Computed values

isolated Ir adatom on monolayer WS2 under 3% biaxial tensile strain
functional: r2SCAN+rVV10
distance to the nearest S atom (at the easiest hop's saddle): 2.08 Å
height above the clean surface's outermost atom (at the easiest hop's saddle): 1.75 Å
Bader charge (at the easiest hop's saddle): 0.03 e
magnitude of its Hirshfeld spin moment (at the easiest hop's saddle): 0.93 μB